compound  symmetry  functional  remark  energy of mixing from GaIn4As2Sb3 and GaIn4P2Sb3 in the R3m structure [meV/atom]
Ga2In8As3PSb6  No. 6  HSE06 hybrid DFT  doubtful: it includes the strain energy of another functional's geometry  0.442